Relaxed structures from a DFT study of interstitial H near the interface of amorphous Y2O3 on amorphous SiO2

They can include metastable forms and reference structures, such as a clean host or a free molecule. Learned potentials proposed many of the starting structures, and made any amorphous part.

A periodic cell (HO130Si35Y40, net moment 1 μB), relaxed in HSE06:
206
Lattice="11 0 0 0 11 0 0 0 24.2653" pbc="T T T"
Si 1.254 5.887 0.17
Y 9.068 6.676 0.409
O 10.425 2.274 0.54
O 10.793 5.276 0.522
Y 7.324 9.635 0.464
Si 4.295 0.883 0.606
O 6.979 7.54 0.633
O 1.307 7.423 0.717
O 5.703 0.273 1.036
O 8.742 0.251 1.008
O 2.402 5.15 1.043
O 5.537 4.559 1.222
Y 5.159 6.674 1.154
O 9.176 8.566 1.436
O 3.312 1.574 1.731
O 7.959 3.042 1.695
O 3.857 8.355 1.697
O 0.831 0.066 1.886
Y 3.777 3.731 2.091
Y 10.089 3.953 2.272
O 8.632 5.81 2.305
O 6.859 9.632 2.588
Y 7.152 1.056 2.655
Y 2.112 7.062 2.828
Y 10.186 9.97 2.755
O 5.569 2.651 3.117
Y 7.673 7.715 3.123
Y 6.94 4.412 3.196
O 5.913 6.435 3.281
Y 1.919 1.064 3.431
O 0.461 2.813 3.579
O 3.318 5.161 3.66
Y 4.868 9.425 3.676
O 0.535 5.73 3.794
O 0.808 8.624 3.771
O 8.919 0.527 3.935
O 8.803 3.858 4.347
O 3.454 7.881 4.448
O 9.081 8.755 4.393
O 3.317 10.721 4.449
O 6.119 0.343 4.509
O 2.951 2.508 4.886
Y 1.674 4.316 5.029
Y 10.482 7.206 4.977
Y 9.851 2.129 5.138
O 0.657 0.289 5.182
Y 5.11 2.153 5.196
Y 4.588 6.13 5.173
O 6.356 8.396 5.243
O 5.998 4.303 5.357
Y 7.71 10.228 5.433
Y 2.114 9.24 5.508
H 10.877 10.872 5.622
O 9.159 6.303 6.421
O 0.449 2.978 6.546
Y 7.896 4.539 6.55
O 2.971 5.417 6.529
O 8.163 2.3 6.612
O 0.769 7.784 6.603
Y 2.124 1.471 6.803
O 4.293 1.527 7.196
O 4.075 8.271 7.334
Y 6.305 8.036 7.466
O 2.063 10.43 7.511
O 6.599 10.441 7.457
O 6.601 5.897 7.952
Y 2.313 6.966 8
Y 7.674 1.182 8.382
Y 9.935 6.748 8.412
Y 10.94 10.027 8.38
Y 4.304 10.309 8.44
O 8.917 8.845 8.463
O 9.033 4.535 8.62
Y 10.87 3.263 8.66
O 0.822 5.327 8.761
O 2.091 2.213 8.937
Y 4.278 2.894 8.875
O 9.857 1.211 9.024
O 0.558 8.142 9.167
O 6.489 2.901 9.365
O 5.79 8.752 9.521
Y 7.212 4.962 9.838
O 4.555 1.085 9.939
O 2.74 7.002 10.298
Y 7.767 9.082 10.328
O 8.55 6.862 10.373
O 3.195 9.746 10.36
O 0.658 10.663 10.391
O 7.695 0.248 10.485
O 3.59 4.163 10.634
Y 1.606 5.217 10.737
Y 2.51 0.808 10.873
O 0.152 3.426 10.956
O 5.486 5.985 11.077
Y 1.289 8.627 11.091
Y 9.841 0.751 11.157
Y 4.529 8.058 11.172
Y 6.131 1.59 11.492
O 10.939 6.519 11.494
O 9.703 9.46 11.635
Si 4.645 4.765 11.744
Si 9.358 6.4 11.71
O 8.711 4.901 11.887
O 8.269 2.301 12.098
O 5.66 3.61 12.14
O 0.825 1.469 12.436
O 6.382 9.051 12.402
Si 0.458 3.015 12.504
O 4.101 0.952 12.576
O 3.026 8.424 12.827
Si 8.689 3.606 12.913
O 3.682 5.454 12.943
O 1.627 4.068 12.973
O 8.909 7.338 12.974
Si 9.505 8.85 13.111
O 10.196 3.357 13.451
O 10.99 8.719 13.763
Si 6.852 9.723 13.793
O 6.21 0.262 13.864
Si 2.374 5.216 13.868
O 8.492 9.855 13.866
Si 4.557 0.495 14.03
O 1.329 6.459 14.012
O 7.798 4.048 14.161
Si 3.421 8.634 14.362
O 4.06 10.08 14.579
Si 0.823 7.788 14.814
O 4.425 7.486 14.947
O 4.093 1.547 15.166
O 6.793 6.285 15.201
O 6.543 8.899 15.155
O 2.103 8.605 15.302
O 2.664 4.776 15.379
Si 7.326 4.799 15.489
Si 5.876 7.522 15.673
O 0.07 4.246 15.979
O 6.098 3.949 16.084
O 10.939 7.522 16.125
Si 1.622 4.151 16.448
O 1.954 2.587 16.473
O 8.568 4.822 16.541
Si 3.33 1.766 16.571
O 9.366 2.315 16.848
Si 9.811 3.865 16.929
O 2.848 0.415 17.3
O 6.86 1.696 17.304
O 5.762 7.471 17.306
Si 5.898 3.019 17.37
O 4.346 2.639 17.468
Si 10.57 7.902 17.649
O 9.074 8.495 17.642
Si 8.378 1.57 17.893
O 1.718 4.935 17.865
O 4.164 9.347 17.981
O 8.927 0.079 18.119
O 6.784 9.709 18.103
Si 5.567 8.683 18.368
O 0.521 8.959 18.426
O 10.328 4.067 18.462
O 10.655 6.567 18.513
Si 8.33 9.638 18.496
Si 3.432 10.648 18.579
O 6.333 3.854 18.688
Si 0.421 5.193 18.831
O 4.48 0.654 19.278
O 8.36 2.31 19.336
O 2.381 10.158 19.697
Si 7.16 3.215 19.926
Si 1.095 9.217 19.923
O 5.591 8.439 19.973
O 8.48 9.269 20.075
O 0.884 5.232 20.362
Si 4.996 1.137 20.722
O 6.144 2.268 20.737
O 1.379 7.821 20.712
O 7.737 4.384 20.849
O 0.05 10.061 20.833
O 3.291 6.057 21.04
Si 1.711 6.312 21.242
O 8.382 6.902 21.34
Si 5.466 9.213 21.421
O 5.651 10.826 21.364
O 3.754 1.784 21.513
Si 8.3 8.507 21.467
O 5.879 6.093 21.636
Si 7.425 5.655 21.79
Si 4.385 5.796 22.205
O 4.19 8.838 22.219
O 6.908 8.892 22.225
Si 10.7 10.03 22.418
O 4.413 4.183 22.504
O 9.438 8.956 22.564
Si 3.662 2.773 22.794
O 1.33 6.083 22.788
O 10.216 0.464 23.028
O 8.05 1.885 23.327
O 7.779 5.251 23.306
O 1.008 9.763 23.27
O 2.235 2.73 23.438
O 4.051 6.609 23.533
O 4.761 2.185 23.922
Y 2.881 8.723 23.94
Y 6.826 3.402 24.126
O 3.307 10.906 24.098
Y 1.224 0.945 24.247
Si 9.279 1.342 24.164

A periodic cell (HO130Si35Y40, charge -1), relaxed in HSE06:
206
Lattice="11 0 0 0 11 0 0 0 24.2653" pbc="T T T"
Y 1.237 0.954 0.011
Si 1.256 5.867 0.191
Y 9.055 6.664 0.446
O 10.427 2.272 0.547
O 10.787 5.279 0.547
Y 7.313 9.627 0.496
Si 4.294 0.897 0.608
O 6.965 7.527 0.635
O 1.333 7.409 0.717
O 8.729 0.258 0.991
O 2.4 5.111 1.048
O 5.702 0.296 1.06
O 5.515 4.546 1.24
Y 5.15 6.661 1.183
O 9.163 8.567 1.444
O 3.293 1.616 1.692
O 7.948 3.047 1.685
O 3.861 8.36 1.702
O 0.825 0.085 1.904
Y 3.77 3.744 2.186
Y 10.063 3.933 2.317
O 8.621 5.812 2.344
O 6.856 9.626 2.601
Y 7.173 1.069 2.673
Y 2.119 7.099 2.848
Y 10.183 9.982 2.77
O 5.582 2.655 3.124
Y 6.944 4.412 3.224
Y 7.663 7.714 3.16
O 5.904 6.44 3.296
Y 1.889 1.115 3.469
O 0.464 2.853 3.595
O 3.32 5.256 3.675
O 0.783 8.657 3.73
Y 4.87 9.454 3.702
O 0.538 5.78 3.813
O 8.924 0.498 3.926
O 8.802 3.76 4.32
O 9.078 8.745 4.414
O 3.382 10.806 4.427
O 6.147 0.35 4.515
O 3.416 7.969 4.48
O 2.997 2.605 4.827
Y 1.668 4.367 5.034
Y 10.499 7.247 5.004
O 0.762 0.412 5.249
Y 9.939 1.993 5.191
Y 5.128 2.157 5.195
Y 4.59 6.235 5.213
O 6.365 8.361 5.267
O 6 4.334 5.372
Y 2.008 9.427 5.426
Y 7.713 10.215 5.453
O 9.227 6.232 6.402
Y 7.922 4.498 6.541
O 2.913 5.528 6.509
O 8.198 2.318 6.617
O 0.482 3.03 6.558
O 0.713 8.013 6.621
Y 2.134 1.505 6.75
H 9.356 10.912 6.81
O 4.302 1.572 7.168
O 4.149 8.227 7.409
O 6.533 10.47 7.436
Y 6.447 8.016 7.537
O 2.126 10.454 7.533
O 6.659 5.851 7.995
Y 2.294 7.072 7.96
Y 0.024 10.068 8.233
Y 7.766 1.113 8.32
Y 9.871 6.72 8.426
O 8.61 8.628 8.389
Y 4.363 10.29 8.388
Y 10.909 3.286 8.657
O 9.057 4.525 8.655
O 0.826 5.375 8.75
O 2.122 2.247 8.94
Y 4.314 2.887 8.861
O 9.925 1.244 9.008
O 0.433 8.192 9.165
O 6.537 2.848 9.379
O 5.818 8.778 9.561
O 4.577 1.075 9.912
Y 7.245 4.913 9.87
O 2.712 7.043 10.26
O 0.676 10.677 10.305
O 8.58 6.831 10.434
Y 7.777 9.032 10.381
O 3.195 9.744 10.357
O 7.768 0.212 10.46
O 3.622 4.181 10.627
Y 1.635 5.233 10.702
Y 2.541 0.805 10.819
O 0.178 3.442 10.96
Y 9.89 0.742 11.112
O 5.502 6.012 11.075
Y 4.511 8.073 11.145
Y 1.26 8.656 11.051
Y 6.184 1.592 11.417
O 10.985 6.514 11.532
Si 4.681 4.776 11.732
O 9.779 9.445 11.654
Si 9.407 6.381 11.755
O 8.767 4.884 11.945
O 8.309 2.282 12.091
O 5.726 3.629 12.089
O 0.884 1.46 12.4
O 6.406 9.045 12.425
Si 0.503 3.003 12.49
O 4.169 0.954 12.552
O 3.034 8.403 12.831
Si 8.739 3.566 12.931
O 1.661 4.061 12.973
O 3.726 5.437 12.956
O 8.961 7.335 13.014
Si 9.557 8.848 13.133
O 10.245 3.297 13.464
O 0.031 8.727 13.807
Si 6.889 9.719 13.807
O 6.255 0.255 13.899
Si 2.409 5.204 13.866
O 8.531 9.854 13.87
Si 4.601 0.491 14.008
O 1.367 6.446 14.037
O 7.846 3.991 14.189
Si 3.458 8.624 14.352
O 4.096 10.073 14.552
Si 0.873 7.781 14.831
O 4.47 7.479 14.938
O 4.105 1.531 15.15
O 6.83 6.261 15.198
O 6.596 8.882 15.17
O 2.157 8.591 15.321
O 2.698 4.752 15.379
Si 7.359 4.773 15.492
Si 5.918 7.505 15.667
O 0.097 4.233 15.982
O 6.122 3.937 16.088
O 10.99 7.507 16.144
Si 1.651 4.138 16.447
O 1.979 2.572 16.484
Si 3.353 1.744 16.56
O 8.594 4.802 16.556
O 9.401 2.297 16.852
Si 9.842 3.848 16.933
O 2.872 0.393 17.293
O 6.892 1.684 17.305
O 5.798 7.448 17.303
Si 5.922 3.002 17.37
O 4.374 2.612 17.46
O 9.105 8.486 17.638
Si 10.6 7.89 17.66
Si 8.407 1.56 17.898
O 1.744 4.928 17.863
O 4.189 9.322 17.965
O 8.949 0.068 18.131
O 6.81 9.69 18.101
Si 5.593 8.662 18.363
O 0.541 8.948 18.443
O 10.362 4.051 18.465
O 10.674 6.552 18.521
Si 8.355 9.622 18.498
Si 3.46 10.623 18.568
O 6.349 3.839 18.689
Si 0.45 5.182 18.834
O 4.518 0.623 19.26
O 8.391 2.313 19.333
O 2.415 10.133 19.693
Si 7.182 3.205 19.928
Si 1.119 9.208 19.94
O 5.607 8.426 19.968
O 8.506 9.246 20.073
O 0.908 5.22 20.364
Si 5.018 1.118 20.708
O 6.176 2.237 20.722
O 1.385 7.811 20.731
O 0.083 10.069 20.842
O 7.745 4.38 20.85
O 3.301 6.059 21.049
Si 1.72 6.299 21.262
O 8.394 6.887 21.347
Si 5.481 9.196 21.422
O 5.66 10.809 21.363
O 3.771 1.786 21.465
Si 8.321 8.493 21.473
O 5.887 6.087 21.637
Si 7.432 5.645 21.801
Si 4.395 5.788 22.214
O 4.204 8.82 22.217
O 6.926 8.881 22.219
Si 10.718 10.034 22.428
O 4.421 4.172 22.488
O 9.464 8.949 22.555
Si 3.667 2.757 22.765
O 1.331 6.055 22.8
O 10.224 0.464 23.027
O 8.068 1.914 23.309
O 7.776 5.239 23.316
O 1.02 9.763 23.285
O 2.226 2.706 23.369
O 4.061 6.597 23.542
O 4.769 2.156 23.873
Y 2.895 8.718 23.953
Y 6.807 3.392 24.144
O 3.319 10.894 24.11
Si 9.28 1.35 24.157

A periodic cell (HO130Si35Y40, charge -2, net moment 1 μB), relaxed in HSE06:
206
Lattice="11 0 0 0 11 0 0 0 24.2653" pbc="T T T"
Si 1.265 5.814 0.174
Si 4.343 0.883 0.546
O 10.483 2.249 0.543
O 10.782 5.257 0.52
Y 9.074 6.664 0.494
Y 7.345 9.623 0.507
O 6.986 7.518 0.636
O 1.358 7.36 0.689
O 5.768 0.324 0.996
O 8.759 0.259 1.006
O 2.397 5.029 1.013
O 5.531 4.523 1.242
Y 5.177 6.639 1.208
O 9.18 8.576 1.48
O 3.332 1.59 1.625
O 7.995 3.044 1.687
O 3.87 8.336 1.688
O 0.873 0.018 1.852
Y 3.788 3.709 2.215
Y 10.121 3.942 2.349
O 8.662 5.833 2.4
O 6.832 9.625 2.584
Y 7.21 1.049 2.695
Y 2.151 7.101 2.821
Y 10.225 9.998 2.825
O 5.621 2.612 3.098
Y 6.977 4.383 3.231
Y 7.672 7.736 3.188
O 5.959 6.415 3.307
Y 1.928 1.085 3.406
O 0.488 2.804 3.557
O 3.381 5.314 3.614
O 0.541 5.707 3.685
O 0.785 8.607 3.698
Y 4.895 9.46 3.761
O 8.931 0.49 3.977
O 8.816 3.728 4.348
O 9.095 8.751 4.44
O 6.189 0.333 4.546
O 3.439 7.961 4.47
O 3.41 10.815 4.468
O 3.037 2.644 4.623
Y 10.488 7.153 4.909
Y 1.724 4.377 4.971
O 0.766 0.343 5.079
Y 10.027 1.971 5.234
Y 5.08 2.107 5.159
Y 4.634 6.215 5.203
O 6.017 4.259 5.343
O 6.364 8.372 5.261
Y 1.99 9.382 5.429
Y 7.751 10.204 5.522
O 9.166 6.253 6.342
O 0.565 3.236 6.44
Y 7.942 4.478 6.506
O 3.028 5.433 6.502
O 0.814 7.749 6.462
Y 2.026 1.49 6.71
O 8.422 2.347 6.795
O 4.214 1.606 7.132
H 0.036 1.176 7.334
O 4.083 8.237 7.366
Y 6.374 8.007 7.524
O 2.087 10.436 7.498
O 6.456 10.51 7.461
O 6.566 5.834 7.911
Y 2.28 6.984 7.894
O 8.441 8.575 8.348
Y 10.976 10.313 8.317
Y 7.639 1.153 8.414
Y 9.849 6.74 8.354
Y 4.272 10.281 8.38
Y 10.792 3.145 8.538
O 9.007 4.565 8.623
O 0.761 5.341 8.683
Y 4.197 2.899 8.831
O 2.04 2.241 8.946
O 0.373 8.26 9.043
O 9.698 1.236 9.239
O 6.429 2.884 9.414
O 5.713 8.74 9.554
Y 7.182 4.952 9.786
O 4.484 1.085 9.906
O 2.63 7.014 10.228
Y 7.673 9.018 10.347
O 8.508 6.838 10.406
O 3.109 9.736 10.35
O 0.593 10.704 10.388
O 7.596 0.183 10.543
O 3.546 4.164 10.622
Y 1.535 5.176 10.615
Y 2.458 0.809 10.839
O 0.094 3.421 10.928
Y 1.176 8.622 10.954
O 5.441 5.974 11.053
Y 4.414 8.035 11.133
Y 9.746 0.711 11.257
Y 6.055 1.609 11.441
O 10.913 6.498 11.472
O 9.693 9.386 11.631
Si 4.598 4.763 11.73
Si 9.335 6.362 11.712
O 8.678 4.87 11.902
O 8.19 2.27 12.144
O 5.579 3.607 12.195
O 0.804 1.472 12.443
O 6.304 8.982 12.432
Si 0.419 3.014 12.461
O 4.062 0.934 12.574
O 2.97 8.4 12.836
Si 8.651 3.58 12.918
O 1.581 4.073 12.938
O 3.635 5.485 12.918
O 8.907 7.283 13.007
Si 9.475 8.804 13.113
O 10.163 3.322 13.438
Si 2.323 5.22 13.818
O 10.928 8.728 13.834
Si 6.803 9.692 13.783
O 8.445 9.83 13.825
O 6.171 0.229 13.876
Si 4.523 0.474 14.019
O 1.267 6.445 14.019
O 7.788 4.025 14.189
Si 3.387 8.616 14.355
O 4.012 10.068 14.587
Si 0.792 7.774 14.825
O 4.404 7.478 14.956
O 4.077 1.527 15.173
O 6.781 6.272 15.207
O 6.53 8.888 15.172
O 2.642 4.758 15.325
O 2.081 8.575 15.319
Si 7.315 4.789 15.501
Si 5.857 7.509 15.668
O 0.058 4.225 15.952
O 6.087 3.952 16.115
O 10.938 7.478 16.155
Si 1.615 4.154 16.41
O 1.956 2.593 16.494
Si 3.324 1.755 16.576
O 8.56 4.805 16.558
O 9.372 2.296 16.838
Si 9.813 3.849 16.916
O 2.835 0.409 17.316
O 6.866 1.693 17.316
O 5.763 7.444 17.305
Si 5.894 3.01 17.391
O 4.347 2.616 17.481
O 9.082 8.493 17.647
Si 10.571 7.883 17.667
O 1.711 4.969 17.813
Si 8.386 1.566 17.895
O 4.163 9.319 17.951
O 8.921 0.073 18.136
O 6.786 9.69 18.095
O 10.355 4.05 18.441
Si 5.568 8.663 18.357
O 0.532 8.937 18.434
O 10.633 6.554 18.547
Si 8.329 9.626 18.505
Si 3.443 10.617 18.568
O 6.325 3.838 18.714
Si 0.435 5.188 18.815
O 4.531 0.593 19.247
O 8.394 2.333 19.321
O 2.403 10.122 19.695
Si 7.177 3.2 19.939
Si 1.108 9.19 19.935
O 5.593 8.42 19.957
O 8.481 9.248 20.078
O 0.932 5.201 20.333
Si 5.019 1.098 20.697
O 6.199 2.194 20.716
O 1.37 7.789 20.715
O 0.065 10.047 20.831
O 7.736 4.367 20.869
O 3.313 6.077 21.042
Si 1.728 6.281 21.248
O 8.393 6.878 21.34
O 3.767 1.796 21.41
Si 5.466 9.173 21.42
O 5.631 10.788 21.375
Si 8.311 8.482 21.476
O 5.895 6.09 21.644
Si 7.436 5.64 21.821
Si 4.399 5.791 22.215
O 4.183 8.771 22.188
O 6.912 8.864 22.215
O 4.411 4.173 22.447
Si 10.723 10.012 22.425
O 9.455 8.941 22.556
Si 3.672 2.753 22.725
O 1.338 6.01 22.777
O 10.244 0.44 23.03
O 8.117 1.915 23.309
O 2.23 2.68 23.318
O 7.787 5.235 23.33
O 1.039 9.726 23.252
O 4.077 6.578 23.558
O 4.795 2.145 23.803
Y 2.912 8.687 23.954
O 3.375 10.864 24.057
Y 1.274 0.926 24.25
Si 9.319 1.344 24.171
Y 6.838 3.367 24.166
